Calculated properties

1. Nb3I7Br (Cm): r²SCAN+rVV10 ΔV_vac across the monolayer 0.33 eV, net magnetisation M of the isolated layer 1 μB per formula unit, vertical distance between the top and bottom atoms of a layer 3.86 Å, single-layer strain on separation from the parent crystal 0.0 %, bulk interlayer spacing 6.97 Å, minimum interlayer atom–atom distance 3.84 Å
2. Bi3TeCl7 (P3m1): r²SCAN+rVV10 ΔV_vac across the monolayer 0.41 eV, vertical distance between the top and bottom atoms of a layer 3.62 Å, single-layer strain on separation from the parent crystal 0.5 %, bulk interlayer spacing 6.24 Å, minimum interlayer atom–atom distance 3.68 Å
3. Ti2IBrCl2 (Pmn2_1): r²SCAN+U+rVV10 ΔV_vac across the monolayer 0.07 eV, vertical distance between the top and bottom atoms of a layer 3.41 Å, single-layer strain on separation from the parent crystal 0.0 %, bulk interlayer spacing 6.51 Å, minimum interlayer atom–atom distance 3.84 Å
4. Bi3SCl7 (P3m1): r²SCAN+rVV10 ΔV_vac across the monolayer 0.07 eV, vertical distance between the top and bottom atoms of a layer 3.22 Å, single-layer strain on separation from the parent crystal 0.0 %, bulk interlayer spacing 5.98 Å, minimum interlayer atom–atom distance 3.62 Å
5. ZrTeS (R3m): r²SCAN+rVV10 ΔV_vac across the monolayer 0.05 eV, vertical distance between the top and bottom atoms of a layer 3.18 Å, single-layer strain on separation from the parent crystal 0.0 %, bulk interlayer spacing 6.47 Å, minimum interlayer atom–atom distance 3.97 Å
6. Ni2(SeO3)(SeO4) (Cm): r²SCAN+U+rVV10 ΔV_vac across the monolayer 3.07 eV, vertical distance between the top and bottom atoms of a layer 5.42 Å, bulk interlayer spacing 6.95 Å, minimum interlayer atom–atom distance 2.84 Å
7. SbAs (R-3m): r²SCAN+rVV10 ΔV_vac across the monolayer 0.37 eV, vertical distance between the top and bottom atoms of a layer 1.49 Å, single-layer strain on separation from the parent crystal -5.9 %, bulk interlayer spacing 3.67 Å, minimum interlayer atom–atom distance 3.17 Å